Calculated properties

Crystal, System, Functional, Maximum Cl–Ir–Cl valence angle [°]
gaseous IrMeCl3, name: trichloro(methyl)iridium, ωB97X-D3(BJ), 149